Formula & Space group & Case & Theory & Surface formation energy [J m⁻²] \\
\hline
MgCaO$_2$ (010) & Pmmn, no. 59 & - & r2SCAN+rVV10 & 0.92 \\
SnPdLi$_4$ (021) & Cmcm, no. 63 & - & r2SCAN & 0.56 \\
Ga$_7$YSe$_{20}$ (001) & Cm, no. 8 & - & r2SCAN+rVV10 & 0.22 \\
CsWN2 & Fd-3m & (331) surface & r2SCAN & 0.59 \\
HoAu2Zn9 & I41/amd & (111) surface & r2SCAN & 1.26 \\
SnHgCu$_2$Te$_2$S$_2$ (111) & C2, no. 5 & - & r2SCAN & 0.34 \\
Ca$_5$P$_8$ (11-2) & C2/m, no. 12 & - & r2SCAN & 0.81 \\
In$_5$LiO$_8$ (310) & F-43m, no. 216 & - & r2SCAN+rVV10 & 1.29 \\